DFT results

## Y2CuAu intermetallic (No. 38)
r2SCAN results
absorptive part of the interband relative permittivity at 3 eV: 5.6
absorptive part of the interband relative permittivity at 5 eV: 4.4

## Sr2Pd4CuSn3 intermetallic (No. 115)
r2SCAN results
absorptive part of the interband relative permittivity at 0.5 eV: 70
absorptive part of the interband relative permittivity at 0.75 eV: 47
absorptive part of the interband relative permittivity at 1 eV: 27
absorptive part of the interband relative permittivity at 1.25 eV: 18
absorptive part of the interband relative permittivity at 1.5 eV: 14
absorptive part of the interband relative permittivity at 2 eV: 7.8

## Mg2PdPt6 (P42/mnm)
r2SCAN results
absorptive part of the interband relative permittivity at 0.5 eV: 89
absorptive part of the interband relative permittivity at 0.75 eV: 67
absorptive part of the interband relative permittivity at 1 eV: 58
absorptive part of the interband relative permittivity at 1.25 eV: 51
absorptive part of the interband relative permittivity at 1.5 eV: 44
absorptive part of the interband relative permittivity at 2 eV: 31

## EuAgBi intermetallic (No. 194)
r2SCAN+rVV10 results
absorptive part of the interband relative permittivity at 3 eV: 14
absorptive part of the interband relative permittivity at 5 eV: 6.9

## TiVIr6 intermetallic (No. 123)
r2SCAN results
absorptive part of the interband relative permittivity at 0.5 eV: 40
absorptive part of the interband relative permittivity at 0.75 eV: 36
absorptive part of the interband relative permittivity at 1 eV: 39
absorptive part of the interband relative permittivity at 1.25 eV: 52
absorptive part of the interband relative permittivity at 1.5 eV: 47
absorptive part of the interband relative permittivity at 2 eV: 47

## SrCu2Ga5 intermetallic (No. 71)
r2SCAN results
absorptive part of the interband relative permittivity at 0.5 eV: 50
absorptive part of the interband relative permittivity at 0.75 eV: 47
absorptive part of the interband relative permittivity at 1 eV: 42
absorptive part of the interband relative permittivity at 1.25 eV: 36
absorptive part of the interband relative permittivity at 1.5 eV: 40
absorptive part of the interband relative permittivity at 2 eV: 33

## strontium palladium copper germanide (Sr2Pd3CuGe4) (No. 115)
r2SCAN results
absorptive part of the interband relative permittivity at 0.5 eV: 69
absorptive part of the interband relative permittivity at 0.75 eV: 47
absorptive part of the interband relative permittivity at 1 eV: 31
absorptive part of the interband relative permittivity at 1.25 eV: 22
absorptive part of the interband relative permittivity at 1.5 eV: 19
absorptive part of the interband relative permittivity at 2 eV: 9.5

## Sc3Mg3Pd2Au intermetallic (No. 189)
r2SCAN results
absorptive part of the interband relative permittivity at 0.5 eV: 103
absorptive part of the interband relative permittivity at 0.75 eV: 59
absorptive part of the interband relative permittivity at 1 eV: 35
absorptive part of the interband relative permittivity at 1.25 eV: 23
absorptive part of the interband relative permittivity at 1.5 eV: 26
absorptive part of the interband relative permittivity at 2 eV: 13

## lanthanum nickel germanide (La12Ni6Ge) (No. 204)
r2SCAN results
absorptive part of the interband relative permittivity at 0.5 eV: 80
absorptive part of the interband relative permittivity at 0.75 eV: 57
absorptive part of the interband relative permittivity at 1 eV: 47
absorptive part of the interband relative permittivity at 1.25 eV: 36
absorptive part of the interband relative permittivity at 1.5 eV: 26
absorptive part of the interband relative permittivity at 2 eV: 17

## ZnTa4SiC2 (No. 187)
r2SCAN results
absorptive part of the interband relative permittivity at 0.5 eV: 69
absorptive part of the interband relative permittivity at 0.75 eV: 52
absorptive part of the interband relative permittivity at 1 eV: 45
absorptive part of the interband relative permittivity at 1.25 eV: 35
absorptive part of the interband relative permittivity at 1.5 eV: 29
absorptive part of the interband relative permittivity at 2 eV: 19

## Bi2La4AsSe (No. 10)
r2SCAN+rVV10 results
absorptive part of the interband relative permittivity at 3 eV: 10
absorptive part of the interband relative permittivity at 5 eV: 8.8

## SrMg6Sn2 intermetallic (No. 123)
r2SCAN results
absorptive part of the interband relative permittivity at 0.5 eV: 27
absorptive part of the interband relative permittivity at 0.75 eV: 30
absorptive part of the interband relative permittivity at 1 eV: 43
absorptive part of the interband relative permittivity at 1.25 eV: 33
absorptive part of the interband relative permittivity at 1.5 eV: 30
absorptive part of the interband relative permittivity at 2 eV: 26

## Pd3Sn2S2 (I213)
r2SCAN results
absorptive part of the interband relative permittivity at 3 eV: 12
absorptive part of the interband relative permittivity at 5 eV: 6.1

## SrAuSn4 intermetallic (No. 63)
r2SCAN results
absorptive part of the interband relative permittivity at 3 eV: 13
absorptive part of the interband relative permittivity at 5 eV: 4.1

## BaPtIn3 intermetallic (No. 107)
r2SCAN results
absorptive part of the interband relative permittivity at 0.5 eV: 45
absorptive part of the interband relative permittivity at 0.75 eV: 25
absorptive part of the interband relative permittivity at 1 eV: 31
absorptive part of the interband relative permittivity at 1.25 eV: 34
absorptive part of the interband relative permittivity at 1.5 eV: 27
absorptive part of the interband relative permittivity at 2 eV: 12

## Sc6Ge2SiSe3 (No. 12)
r2SCAN results
absorptive part of the interband relative permittivity at 0.5 eV: 13
absorptive part of the interband relative permittivity at 0.75 eV: 15
absorptive part of the interband relative permittivity at 1 eV: 14
absorptive part of the interband relative permittivity at 1.25 eV: 17
absorptive part of the interband relative permittivity at 1.5 eV: 18
absorptive part of the interband relative permittivity at 2 eV: 13

## Nb2AuC (R3m)
r2SCAN results
absorptive part of the interband relative permittivity at 0.5 eV: 28
absorptive part of the interband relative permittivity at 0.75 eV: 26
absorptive part of the interband relative permittivity at 1 eV: 31
absorptive part of the interband relative permittivity at 1.25 eV: 38
absorptive part of the interband relative permittivity at 1.5 eV: 33
absorptive part of the interband relative permittivity at 2 eV: 20

## PdBe5 intermetallic (No. 216)
r2SCAN results
absorptive part of the interband relative permittivity at 3 eV: 12
absorptive part of the interband relative permittivity at 5 eV: 10

## TiCuSiP (P4/nmm)
r2SCAN results
absorptive part of the interband relative permittivity at 3 eV: 17
absorptive part of the interband relative permittivity at 5 eV: 14

## yttrium bismuth telluride (Y3Bi2Te) (No. 164)
r2SCAN+rVV10 results
absorptive part of the interband relative permittivity at 3 eV: 11
absorptive part of the interband relative permittivity at 5 eV: 9.1

## C15 Mn2Dy
r2SCAN results
absorptive part of the interband relative permittivity at 0.5 eV: 44
absorptive part of the interband relative permittivity at 0.75 eV: 40
absorptive part of the interband relative permittivity at 1 eV: 36
absorptive part of the interband relative permittivity at 1.25 eV: 33
absorptive part of the interband relative permittivity at 1.5 eV: 30
absorptive part of the interband relative permittivity at 2 eV: 15

## Sc3ZnC (Imma)
r2SCAN results
absorptive part of the interband relative permittivity at 3 eV: 14
absorptive part of the interband relative permittivity at 5 eV: 9.3

## YIrGa4 intermetallic (No. 63)
r2SCAN results
absorptive part of the interband relative permittivity at 0.5 eV: 48
absorptive part of the interband relative permittivity at 0.75 eV: 44
absorptive part of the interband relative permittivity at 1 eV: 44
absorptive part of the interband relative permittivity at 1.25 eV: 34
absorptive part of the interband relative permittivity at 1.5 eV: 29
absorptive part of the interband relative permittivity at 2 eV: 23

## ScHfN2 (P4/mmm)
r2SCAN results
absorptive part of the interband relative permittivity at 0.5 eV: 0.56
absorptive part of the interband relative permittivity at 0.75 eV: 0.17
absorptive part of the interband relative permittivity at 1 eV: 0.54
absorptive part of the interband relative permittivity at 1.25 eV: 2.0
absorptive part of the interband relative permittivity at 1.5 eV: 0.99
absorptive part of the interband relative permittivity at 2 eV: 0.28

## palladium bismuth antimonide (Pd3Bi2Sb2) (No. 12)
r2SCAN results
absorptive part of the interband relative permittivity at 0.5 eV: 99
absorptive part of the interband relative permittivity at 0.75 eV: 70
absorptive part of the interband relative permittivity at 1 eV: 53
absorptive part of the interband relative permittivity at 1.25 eV: 36
absorptive part of the interband relative permittivity at 1.5 eV: 27
absorptive part of the interband relative permittivity at 2 eV: 19

## Ru2Pt3 (R-3m)
r2SCAN results
absorptive part of the interband relative permittivity at 3 eV: 16
absorptive part of the interband relative permittivity at 5 eV: 5.3

## Sr2CuAl (Amm2)
r2SCAN results
absorptive part of the interband relative permittivity at 0.5 eV: 52
absorptive part of the interband relative permittivity at 0.75 eV: 28
absorptive part of the interband relative permittivity at 1 eV: 18
absorptive part of the interband relative permittivity at 1.25 eV: 16
absorptive part of the interband relative permittivity at 1.5 eV: 18
absorptive part of the interband relative permittivity at 2 eV: 6.6

## HfRhCuSn intermetallic (No. 216)
r2SCAN results
absorptive part of the interband relative permittivity at 3 eV: 16
absorptive part of the interband relative permittivity at 5 eV: 16

## aluminum carbide (Al2C) (No. 164)
r2SCAN results
absorptive part of the interband relative permittivity at 0.5 eV: 3.2
absorptive part of the interband relative permittivity at 0.75 eV: 13
absorptive part of the interband relative permittivity at 1 eV: 10
absorptive part of the interband relative permittivity at 1.25 eV: 9.0
absorptive part of the interband relative permittivity at 1.5 eV: 9.2
absorptive part of the interband relative permittivity at 2 eV: 12

## Sr2Au3 intermetallic (No. 71)
r2SCAN results
absorptive part of the interband relative permittivity at 3 eV: 5.4
absorptive part of the interband relative permittivity at 5 eV: 4.9

## ScRhPdBi intermetallic (No. 216)
r2SCAN results
absorptive part of the interband relative permittivity at 0.5 eV: 32
absorptive part of the interband relative permittivity at 0.75 eV: 14
absorptive part of the interband relative permittivity at 1 eV: 8.9
absorptive part of the interband relative permittivity at 1.25 eV: 15
absorptive part of the interband relative permittivity at 1.5 eV: 26
absorptive part of the interband relative permittivity at 2 eV: 12

## VFeIr2 intermetallic (No. 123)
r2SCAN results
absorptive part of the interband relative permittivity at 0.5 eV: 54
absorptive part of the interband relative permittivity at 0.75 eV: 39
absorptive part of the interband relative permittivity at 1 eV: 34
absorptive part of the interband relative permittivity at 1.25 eV: 35
absorptive part of the interband relative permittivity at 1.5 eV: 44
absorptive part of the interband relative permittivity at 2 eV: 42